Compound & Space group & Theory & Volume [Å³/atom] \\
\hline
CaLa$_2$Co & R$\bar{3}$m & DFT (r2SCAN) & 35 \\